Computed values

Calculations on the recoil ejection of Cl from the surface of initially bare Mo(110), then modified (added Cl: 4.8 per nm²) (kick along the outward normal to the Cl atom, which has 3 Cl-Mo bonds to the surface and lies 0.01 Å below the highest atom, 0.84 nm² cell at 0 K, one trajectory after a recoil of 4.749 eV) with r2SCAN molecular dynamics yield a normal translational energy En of Cl at time 10.28 fs of 4.11 eV, a normal translational energy En of Cl at time 22.4 fs of 3.04 eV, a normal translational energy En of Cl at time 36.72 fs of 2.11 eV, a normal translational energy En of Cl at time 50.86 fs of 1.53 eV, a normal translational energy En of Cl at time 71.02 fs of 1.08 eV and a normal translational energy En of Cl at time 94.45 fs of 0.85 eV.